DFT results

## Sr3Si2P4 (space group C2/c)
SevenNet-l3i5 (machine-learned potential) results
formation energy from the elements: -0.89 eV/atom

## TiTaSi4 (space group Amm2)
DFT-PBEsol results
formation energy from the elements: -0.52 eV/atom